Simulation summary

crystal	space group	theory	work function [eV]
Cs4Zr15C12S6 (0001)	P-3	r2SCAN+rVV10	2.06
Sc2ZrGe3 (1 2 0)	Pnma	r²SCAN	3.97
TcFeAl2 (1 1 1)	Fm-3m	r²SCAN	4.29
CsCu6 (0001)	P-3m1	r2SCAN+rVV10	2.06